First-principles data

formula; symmetry; case; theory; energy relative to the Cc order [meV/atom]
ordered Mg0.25Zn0.75O; Cm; -; rigid-ion Morse (force field); -0.332
Cu2SnS3; Cm; chemically ordered, Imm2; PET-OMAD-S (machine-learned potential); -0.814